{"formula": "formation of cyclo[CCHCHCHCHCH]* and H* from C6H6* on the (0001) surface of Ru", "xc": "optB88-vdW//rev-vdW-DF2", "remark": "the same calculation in rev-vdW-DF2 missed its lab check", "activation barrier from the adsorbed reactant [eV]": 0.90, "energy of the transition state relative to the gas-phase reactant [eV]": -1.30}
{"formula": "Al(CH3)Br2* → Al(CH3)Br* + Br* on Mo(111)", "xc": "RPBE//rev-vdW-DF2", "activation barrier from the adsorbed reactant [eV]": 0.14, "energy of the transition state relative to the gas-phase reactant [eV]": -2.43}